Computed values

Crystal	Symmetry	Functional	Result
CaHf2O5	P21/c	r2SCAN	atomic volume 11 Å³/atom
Mn$_{5}$Ni	Amm2, orthorhombic	r2SCAN	density 6.88 g/cm³; signed distance to the hull of all other phases (positive above) 25 meV/atom; E$_{coh}$ per atom 3.54 eV/atom; density of states at the Fermi level 0.46 per eV per atom